1. Cu3Ir [Pm-3m]: r2SCAN (remark: doubtful: it includes the strain energy of another functional's geometry) ΔE_mix vs. Fm-3m Ir and Fm-3m Cu 114.4 meV/atom